Q: What does r2SCAN-L give for orthorhombic TiCoRhSi (space group Cmmm) (+2% (001) biaxial strain, out-of-plane dimension fixed)?
A: The average DOS within approximately ±0.4 eV of the Fermi level is 0.651 states/eV per atom.

Q: What does N12 give for antiperovskite Sr3SnO (space group Pm-3m) (+4.5% shear strain between [110] and [001])?
A: The ΔE vs. the undeformed cell is 7.236 meV/atom and the shear component of the stress tensor is 1.938 GPa.

Task: estimate the vdW-DF-C09 result for rhombohedral PbMoF$_{6}$ (space group R-3).
Answer: calculated energy gap 0.00 eV

Q: What does PET-OMAD-S (machine-learned potential) give for orthorhombic Sc$_{2}$SbSe (space group Pmmn) (remark: without LO-TO splitting)?
A: The highest Γ-point phonon frequency is 280 cm^-1.

Q: What does r2SCAN give for rhombohedral Ti$_{2}$W$_{3}$ (space group R-3m)?
A: The a-axis lattice constant is 4.492 Å, the lattice parameter c is 13.73 Å, the volumetric mass density is 13.44 g/cm³ and the average nearest-neighbour interatomic distance is 2.705 Å.

Task: estimate the PBEsol result for monoclinic Pb$_{6}$SSe$_{2}$Te$_{3}$ (space group C2/m).
Answer: calculated energy gap 0.42 eV

Task: estimate the HSEsol result for rhombohedral InAlO$_{3}$ (space group R3c) (-3% (10-10) biaxial strain, out-of-plane dimension fixed).
Answer: calculated E$_{g}$^dir 4.248 eV

Q: What does r2SCAN give for D019 Ni$_{3}$In (-1.6% axial strain in the [0001] direction)?
A: The atomic volume is 12.6 Å3/atom.

Task: estimate the r2SCAN result for monoclinic AuAgCl$_{5}$ (space group C2/m) (remark: doubtful: the cells may differ in a second way, such as a distortion that only some of them made, so their differences needn't come from the stated change).
Answer: average DOS within approximately ±0.2 eV of the Fermi level 0.143 states/eV per atom

Task: estimate the PBEsol result for monoclinic K$_{2}$TlInSb$_{2}$ (space group Cm).
Answer: min. optical phonon freq. at Γ (imag. as negative) 48.19 cm^-1

Q: What does r2SCAN give for Hf5Zn2Al (space group I4/mmm) (on the lattice of Ti5Zn2Al)?
A: The bulk modulus B is 211 GPa.

Task: estimate the PET-OMat-S (machine-learned potential) result for MoW6Al (space group R-3m).
Answer: enthalpy of formation 0.03 eV atom⁻¹

Task: estimate the WC result for WMn2Ge (space group P4/mmm) (+2.25% biaxial strain in the (001) plane).
Answer: atomic volume 12.9 Å3/atom

Task: estimate the r2SCAN+D3(BJ) result for monoclinic C$_{4}$Se$_{6}$ (space group P2$_{1}$/c) (1 GPa).
Answer: atomic volume 20.6 Å3/atom

Task: estimate the OFR2 result for tetragonal YCoOsGe$_{2}$ (space group I-4m2).
Answer: atomic volume 16.5 Å3/atom

Task: estimate the DD-RSH-CAM result for Ta3NbO10 (space group P1) (+1.5% uniaxial strain along [100]).
Answer: calculated E$_{g}$^dir 5.349 eV